At the vdW-DF2 level, NiBiF5 (space group C2/c) (remark: not the ground state) shows a maximum local spin moment of 1.700 μ_B.

At the r2SCAN level, Hf2PtNiSi2 (space group R3m) shows a unit-cell edge length a of 4.186 Å and a cell parameter along the c axis of 20.52 Å.

At the PBEsol level, Ag2AlGaS4 (space group C2) (remark: doubtful: it relaxed to a cell whose proportions differ from the given one's by over 8%) shows an AgGaS2–AgAlS2 mixing energy (I-42d endmembers as reference) of 1.325 meV/atom.

At the r2SCAN level, the (10-10) surface of MnAl5 (space group P6322) (12.4 Å film) (remark: doubtful: it includes the strain energy of another functional's geometry) shows a surface energy of 1.7 J/m².